Calculated properties

(100) CuRh3Mg4 surface [I4/mmm, No. 139], film thickness 6.6 Å by r²SCAN → nearest-neighbor distance averaged over all atoms 2.612 angstrom, geometric slab thickness excluding atomic radii 4.638 angstrom, min. internuclear distance 2.558 angstrom
(100) SnFe2U2 surface [P4/mbm, No. 127], film thickness 3.6 Å by PBEsol (remark: doubtful) → nearest-neighbor distance averaged over all atoms 2.378 angstrom, geometric slab thickness excluding atomic radii 2.480 angstrom, min. internuclear distance 2.356 angstrom